* bare α-quartz SiO2(0001), closed by siloxane bridges, etch step (*O)2SiF2 + H2O(g) → (*O)SiF2(OH) + *OH (H2O breaking the Si-O back bond; once the site has reacted with 2 HF), 1.44 nm² cell: ωB97M-V//r²SCAN+rVV10 (remark: not checked against measurements) adsorption energy of the reactant in the initial state, negative when bound -0.33 eV, reaction energy referenced to the separated reactants -0.22 eV, ΔE (separated reactants → product, best site) -0.36 eV